First-principles data

| Crystal | Space group | Method | Result |
|---|---|---|---|
| Re4O9Cl8 | P-1 | r2SCAN+rVV10 shifted to the HSE06 gap | refractive index n (λ = 589 nm) 1.79 |
| URuSb2 | P4/nmm | r²SCAN | lowest plasmon energy 15.72 eV |